Computed values

| compound | space group | functional | lattice parameter a [Å] | length of lattice vector c [Å] | D_calc [g/cm^3] | avg. NN distance r_NN [Å] |
|---|---|---|---|---|---|---|
| BaRhF6 | R-3m | r²SCAN | 7.455 | 7.183 | 5.104 | 2.027 |